compound & space group & case & method & remark & result \\
\hline
β-Ga2O3 & C2/m & Fe on Ga's site next to Sn on Ga's site, charge +1, spin 5/2, on the Ga site with 6 O at a mean 2.00 Å and the Ga site with 6 O at a mean 2.00 Å, about C1 symmetry, nucleus: Ga with 4 O at 1.83 to 1.86 Å, 3.26 Å from the atom with the most spin & DFT-HSE06 & - & ⁶⁹Ga quadrupole coupling constant 14.2 MHz; EFG asymmetry (V$_{xx}$ − V$_{yy}$)/V$_{zz}$ 0.52; site spin magnetisation (Voronoi-cell integration) 0.006 electrons; s-projected spin magnetization within the atom's PAW sphere 0.001 electrons; atomic p spin population ρ$_{p}$ (PAW sphere) 0.003 electrons; d-projected spin magnetization within the atom's PAW sphere 0.003 electrons \\
baddeleyite-type HfO$_{2}$ & - & Ta at the Hf position adjacent to Al at the Hf position, charge -1, spin 1/2, about C1 symmetry, nucleus: Ta with 7 O at 2.02 to 2.23 Å, part of the defect and with the most spin & DFT-HSE06 & - & site spin magnetisation (Voronoi-cell integration) 0.656 electrons; s-projected spin magnetization within the atom's PAW sphere 0.077 electrons; atomic p spin population ρ$_{p}$ (PAW sphere) 0.002 electrons; d-projected spin magnetization within the atom's PAW sphere 0.645 electrons; f-orbital spin population in the atom's PAW sphere 0.001 electrons \\
bare amorphous Al$_{2}$O$_{3}$ & - & recoil ejection of O from the surface, outermost O atom with 2 O-Al bonds to the surface, recoil along the outward surface normal, 1.11 nm² cell, 0 K & r2SCAN+rVV10 on r2SCAN geometries & not checked against measurements; a learned potential made the glass & energy cost of removing a neutral oxygen atom with all atomic positions fixed 8.64 eV \\
the aqueous cleavage of the Ge-H bond of GeH2(GeH3)-H (a cluster model of germanium) by HF2⁻ with NH4⁺ & - & 3 further explicit waters, etchant at 1 mol/L, its parts already together, direct path with no adduct & PBE0-D3(BJ)/SMD//B3LYP-D4 & this method missed its lab check & reactant-complex free energy at 25 °C, referenced to the free reactants 21.5 kJ mol⁻¹; free energy change at 25 °C from the separate reactants to the transition state for Ge-F bond making, Ge-H bond breaking and H transfer 123.6 kJ mol⁻¹; Gibbs free energy change from the separated reactants to the product complex at 25 °C 31.3 kJ mol⁻¹ \\
bare (110) face of InP & - & F atom (bonded to P of the surface) of reacted ClF3 (split into Cl (on In and P), 2 × F (on In) and F (on P)), adsorbed at an areal density of 0.68/nm² & r2SCAN+rVV10 & other products may be lower & F(adsorbate)-P(surface) bond distance 1.61 Å; z − z(top heavy atom of the adsorbate-free surface) 2.8 Å \\
6-cation-layer free-standing (0001) slab of hexagonal wurtzite ZnO (P63mc) & - & 2×2 supercell, 4 F⁻ adsorbed on the positive surface and as many H⁺ on the negative surface per 36 Å² cell & r2SCAN+rVV10 & not checked against measurements; unsure, as the film's gap is nearly or fully closed in r2SCAN+rVV10; rough & triplet energy relative to the singlet -0.2 eV \\
hydroxylated hexagonal La$_{2}$O$_{3}$(0001) surface at a coverage of 10.0 OH nm⁻² & - & surface O atom (bonded to 3 La, and to Zr of the adsorbate; 0.3 Å below the adsorbate-free surface's top heavy atom) beside the adsorbed product of the step O-Zr(NEtMe)3* + H2O → O-Zr(NEtMe)2(OH)* + HNEtMe (earlier: Zr(NEtMe)4 binds at O-H and loses NEtMe as HNEtMe), adsorbed at an areal density of 0.83/nm² & PBEsol ΔSCF on r2SCAN+rVV10 geometries & its lab check passed, but had no case like this; one of several forms of this termination; the surface is metastable, as it has a lower form; the substrate's O line converged slowly; the product may have lower forms; a little less sure, as it converged slowly & O 1s relative binding energy (substrate line set to zero) 0.97 eV \\
F-terminated m-ZrO$_{2}$(-111) (18.0 F nm⁻²) & - & reaction Zr(py)2* + 4 F* → Zr vacancy + ZrF4(py)2(g) (py = pyridine) at a top Zr atom (originally bonded to 6 F; already out on the surface, 6.4 Å from its lattice site), for a reconstructed variant of the surface, lateral cell area 1.33 nm² & r2SCAN+rVV10 & not checked against measurements; crowded by its periodic images; includes a rearrangement of the surface; the surface has many rebuilt forms, and lower ones may exist; the surface is metastable, as it has a lower form & etch product desorption energy 3.94 eV \\
pristine aluminum (111) substrate & - & surface Al atom (bonded to 7 Al, and to F of the adsorbate; 0.3 Å above the adsorbate-free surface's top heavy atom) beside intact adsorbed WF6, adsorbed at an areal density of 0.91/nm² & RPBE ΔSCF on r2SCAN+rVV10 geometries & its lab check passed, but had no case like this; partly dissociated, with a bond stretched by over 18%; at best metastable, as a reacted form is lower & BE(Al 2p3/2) relative to the Fermi edge with single-line experimental calibration 73.24 eV; Al 2p3/2 relative binding energy (substrate line set to zero) 0.60 eV \\
the reaction CH3CH2OH* → CH3CHOH* + H* on Mo(110) precovered with 2.3 (EtCp) per nm² & - & 1.75 nm² cell & rev-vdW-DF2 & this method missed its lab check on clean surfaces' barriers; it binds differently on the clean surface; the clean surface's cell may differ in width & transition-state destabilisation relative to the clean surface, both energies referenced to the gas (positive = less stable) 0.66 eV \\
In$_{2}$O$_{3}$ in the amorphous phase & - & In atom (bonded to 6 O at 2.09 to 2.36 Å) (the lower in coupling of 2 such), quenched sample no. 5, free of defects & r2SCAN with semicore states & such values missed their lab check, which had only other elements; a learned potential made the glass & ¹¹⁵In quadrupolar coupling constant C_Q -162 MHz \\
aniline adsorbed on Si(111), with one F on each top Si atom & - & undissociated, 0.87 molecules/nm² & r2SCAN+rVV10 & the gap nearly closes, so it's sensitive to the cell and method; an idealized termination & Bader charge on the adsorbate (net, positive for electron loss) 0.08 e; vacuum level shift upon adsorption -0.32 eV \\